{"formula": "Mo(CH3COCHCOCH3)3 adsorbed on the (110) face of molybdenum", "case": "acac: acetylacetonate", "xc": "detailed balance with unit sticking on RPBE//rev-vdW-DF2", "remark": "the same calculation in rev-vdW-DF2 missed its lab check on binding energies", "log10 of the thermal desorption rate constant k_des in s⁻¹ at 200 °C": 1.3, "log10 of the thermal desorption rate constant k_des in s⁻¹ at 300 °C": 5.4, "log10 of the thermal desorption rate constant k_des in s⁻¹ at 400 °C": 8.1}